Calculated properties

| formula | space group | system | functional | remark | mean distance from N to 3 O neighbours (for the defect's N, 96-site cell) [Å] | net spin moment [μB] |
|---|---|---|---|---|---|---|
| monoclinic HfO2 | #14 | Ti_{Hf}–N_{i} complex, charge +3, C1 symmetry | DFT-r2SCAN | the structure may be metastable in r2SCAN | 1.425 | 0 |